Computed values

MACE-MPA-0 (machine-learned potential) run on Ti3TaCo12 (space group R-3m) finished: formation energy per atom = -0.26 eV/atom
PBE run on Tm3Cr7Si2 (space group P6_3/mmc) finished: formation energy per atom = -0.02 eV/atom
PBE run on Pb2HgS3 (space group P3m1) (remark: doubtful: it includes the strain energy of another functional's geometry) finished: formation energy per atom = -0.27 eV/atom
MACE-MPA-0 (machine-learned potential) run on Li2PbNb2O7 (space group I4/mmm) finished: formation energy per atom = -2.40 eV/atom
SevenNet-0 (machine-learned potential) run on Nb3AsP2 (space group Cm), Cm order with 25% unlike pairs finished: formation energy per atom = -0.85 eV/atom
PET-OMat-S (machine-learned potential) run on Co5Pd3 (space group C2/m) finished: formation energy per atom = 0.08 eV/atom
SevenNet-0 (machine-learned potential) run on Ru2Al9 (space group P2_1/c) finished: formation energy per atom = -0.44 eV/atom
PBE run on La2MoO6 (space group I-42m) finished: formation energy per atom = -2.93 eV/atom
PBE run on NaMgAlSe3 (space group C2/c) (remark: doubtful: it includes the strain energy of another functional's geometry) finished: formation energy per atom = -0.89 eV/atom
PBE run on SnSiC2 (space group P-4m2) (remark: doubtful: it includes the strain energy of another functional's geometry) finished: formation energy per atom = 0.36 eV/atom
PBEsol run on Sn3Si (space group R3m) finished: formation energy per atom = 0.11 eV/atom
PBE run on NaBiZr2O6 (space group P4mm) finished: formation energy per atom = -2.57 eV/atom
SevenNet-l3i5+D3(BJ) (machine-learned potential) run on Na3LiBrCl3 (space group Imm2) finished: formation energy per atom = -1.82 eV/atom
MACE-MPA-0 (machine-learned potential) run on Sr2AlNbO6 (space group P4/mmm) finished: formation energy per atom = -3.06 eV/atom
PBE+U run on BaCr2B2O7 (space group C2) finished: formation energy per atom = -2.58 eV/atom
PBEsol run on ZrNb3C2N2 (space group P-3m1), P-3m1-ordered, unlike-pair fraction 25% finished: formation energy per atom = -1.07 eV/atom
r²SCAN run on Al2PAs (space group R3m) finished: formation energy per atom = -0.69 eV/atom
SevenNet-0 (machine-learned potential) run on Li6NiCl8 (space group Fm-3m) finished: formation energy per atom = -1.63 eV/atom
SevenNet-0 (machine-learned potential) run on SnSb2O6 (space group R3), R3-ordered, unlike-pair fraction 35% finished: formation energy per atom = -1.30 eV/atom
PW91 run on Cs2SnBrI5 (space group I4mm) (remark: doubtful: it includes the strain energy of another functional's geometry) finished: formation energy per atom = -1.10 eV/atom
r²SCAN run on BaSrZr2O6 (space group R3m) (remark: doubtful: it includes the strain energy of another functional's geometry) finished: formation energy per atom = -3.61 eV/atom
MS2 run on ZrTaC (space group R3m) (remark: doubtful: it includes the strain energy of another functional's geometry) finished: formation energy per atom = -0.54 eV/atom
SevenNet-l3i5+D3(BJ) (machine-learned potential) run on cubic perovskite MgTiO3 finished: formation energy per atom = -2.56 eV/atom; vs experiment: MgTiO3 (geikielite, R-3): formation enthalpy = -375.8 kcal/mol
rev-vdW-DF2 run on NbTa3Si4 (space group Pmm2) (remark: doubtful: it includes the strain energy of another functional's geometry) finished: formation energy per atom = -0.25 eV/atom